Calculations on perovskite SrZrO₃ with 2 Na substituting for Sr and 1 O vacancy per 8 formula units (lowest-energy configuration found, zero stress, space group Pm, pseudocubic axes with a ≤ b ≤ c) with LDA (remark: the same calculation in PBEsol on the r2SCAN+rVV10 structure missed its lab check) yield an electronic contribution to the permittivity along a of 4.54, a high-frequency relative permittivity ε_∞ in the b direction of 4.54 and a c-axis electronic dielectric constant of 4.44.

Calculations on *CHOH → *HCO + *H on Mo₅Si₃(110) (Si-terminated) with RPBE//rev-vdW-DF2 yield a forward barrier E_a,fwd, referenced to the adsorbed reactant of 0.85 eV.

With RPBE//rev-vdW-DF2, we obtain for the reaction Ru(EtCp)(dmpd)* → Ru(dmpd)* + (EtCp)* on Ru(10-15) precovered with 1.2 dmpd per nm² (1.69 nm² cell, dmpd: 2,4-dimethylpentadienyl) (remark: the barrier may be far too high, as the path may not begin at the reactant's lowest pose; the reactant is unbound in this method, so this means little) a forward barrier E_a,fwd, referenced to the adsorbed reactant of 0.87 eV.

With r²SCAN+rVV10, we obtain for CH₄/a-Ta₂O₅ with 4.7 surface OH groups per nm² (non-dissociative adsorption, θ = 0.79 nm⁻²) (remark: one small patch, and a learned potential made the glass; the surface is metastable, as it has a lower form) a substrate deformation energy E_def,sub of 0.00 eV, an adsorbate contribution to the deformation energy of 0.00 eV, an interaction energy of the deformed adsorbate and surface of -0.26 eV, a nonlocal vdW term of the adsorption energy of -0.14 eV, a ΔZPVE upon adsorption of 0.04 eV and a highest harmonic vibrational frequency of the adsorbate of 3136 1/cm.

Calculations on a shorted capacitor of polar (Pca21) Hf0.5Zr0.5O2 (111) between Rh(111) electrodes (6 cation planes thick, ordered alloy, fcc Rh strained to fit the film, abrupt single-domain model, polarization counted from cubic fluorite, with 1/2 H added for each outermost cation at its top interface, at the top electrode) with RPBE on r²SCAN+rVV10 geometries (remark: the same calculation in r2SCAN+rVV10 missed its lab check; includes any change in the interface's bonding) yield a ΔΦ_B for electrons (P away from electrode − P toward electrode) of 0.00 eV.

With r²SCAN+rVV10, we obtain for the reaction Cl* + H* → HCl(g) (recombinative desorption) at the two atoms of one dimer (Ga-Cl and As-H) on otherwise clean GaAs(001)-c(4×4)α (the dimer is the middle one of its block, 1.28 nm² cell) (remark: not checked against measurements) an overall reaction energy, products separated of 1.12 eV, a reaction energy to the adsorbed products, before desorption of 0.82 eV and a desorption energy of the volatile product of 0.30 eV.

With r²SCAN, we obtain for the 13 O atoms (those within 4 Å of the defect) at an O vacancy holding one H (charge +1; as H on metal; the missing O was bonded to 1 In, 1 Ga and 2 Zn; nearest metals Ga at 1.8 Å, Zn at 2.2 Å, In at 2.5 Å, Zn at 2.9 Å and Ga at 3.2 Å) in amorphous InGaZnO_x (In/Ga/Zn molar ratio 1/1/2) (remark: not checked against measurements; a learned potential made the glass; without the cell's charged background, about 0.2 eV higher per unit of positive charge) a mean O 1s binding energy shift in the initial-state approximation, relative to the same atoms without the defect of 0.12 eV.

With DD-PBE0 on HSE06 geometries, we obtain for the point defect Ir(Zr) in monoclinic ZrO₂ (charge +3, spin 2, about C1 symmetry, nucleus: O with 1 Ir at 1.86 Å and 2 Zr at 2.20 to 2.26 Å, 1.86 Å from the atom with the most spin) a ¹⁷O isotropic hyperfine coupling constant of -5.80 MHz, an A_dip(¹⁷O) (A∥ = A_iso + 2A_dip) of 6.51 MHz, a ¹⁷O quadrupolar coupling constant C_Q of -4.97 MHz and a spin-up minus spin-down electron count in the atom's Voronoi cell of 0.304 electrons.